DFT results

When the point defect Te(Mg) in geikielite (magnesium metatitanate) (1/8 substitution) is calculated with PBEsol+DMFT, the largest lasting moment of a d shell in the paramagnet is 0.456 μB and the largest instantaneous moment of a d shell is 1.256 μB.